{"compound": "CoNiGe4", "space_group": "R-3m", "method": "PET-OMat-S (machine-learned potential)", "lowest optical phonon frequency at Γ (imaginary shown as negative) [1/cm]": 73.53}
{"compound": "CuGaSSe", "space_group": "P3m1", "method": "PET-OMat-S (machine-learned potential)", "V/N [Å^3/atom]": 21.3}